{"compound": "In2SeS", "space_group": "R3m, rhombohedral", "method": "PET-OMat-S+D3(BJ) (machine-learned potential)", "remark": "without LO-TO splitting", "highest-frequency Γ mode without LO–TO splitting [cm^-1]": 260}
{"compound": "C5H3I2N", "space_group": "Fmm2, orthorhombic", "system": "+1.5% uniaxial deformation along [100]", "method": "r2SCAN+D3(BJ)", "me* [mₑ]": 0.88}
{"compound": "C10H10F6IN2P", "space_group": "C2/m, monoclinic", "system": "(100) biaxial strain, ε = -1%", "method": "r2SCAN+D3(BJ)", "remark": "doubtful", "hole effective mass mh* harmonically averaged over directions [mₑ]": 1.692}
{"compound": "Ba2Zn2PSbO", "space_group": "Cm", "method": "SevenNet-0+D3(BJ) (machine-learned potential)", "remark": "doubtful: it relaxed to a cell whose proportions differ from the given one's by over 8%; without LO-TO splitting", "highest-frequency Γ mode without LO–TO splitting [cm^-1]": 370}
{"compound": "Ba2TiNbO6", "space_group": "P4/mmm, tetragonal", "method": "DFT-PBEsol", "volume [Å³/atom]": 13.0}
{"compound": "RaMn2Bi2", "space_group": "I4/mmm, tetragonal", "method": "MS-PBEl", "remark": "not the ground state; doubtful: it includes the strain energy of another functional's geometry", "E_f [eV per atom]": -0.23}
{"compound": "Fe7Sn", "space_group": "I4/mmm, tetragonal", "method": "PBEsol+DMFT", "maximum PM-phase persistent d-shell moment [μB]": 2.335, "maximum instantaneous local moment of a d shell [μB]": 2.601}
{"compound": "MgAu5P", "space_group": "P4/mmm, tetragonal", "method": "OFR2", "density of electronic states g(E) within roughly 0.2 eV on either side of the Fermi level [states/eV per atom]": 0.345}
{"compound": "HfV5", "space_group": "P2/m", "system": "on the lattice of TiV5", "method": "DFT-r2SCAN", "bulk modulus B [GPa]": 199}
{"compound": "TiSi", "space_group": "Cmmm, orthorhombic", "system": "+0.5% uniaxial deformation along [001]", "method": "DFT-PBEsol", "volume [Å³/atom]": 14.1}
{"compound": "YRh2GeP", "space_group": "I4mm", "method": "vdW-DF2", "density of electronic states g(E) within roughly 0.2 eV on either side of the Fermi level [states/eV per atom]": 0.572}
{"compound": "Mg3Ga2O6", "space_group": "R3m, rhombohedral", "method": "DFT-PBEsol", "modulus of rigidity (Hill average) [GPa]": 47.40, "E_VRH [GPa]": 128.7, "C11 [GPa]": 220.8, "C12 [GPa]": 145.9, "C13 [GPa]": 94.65}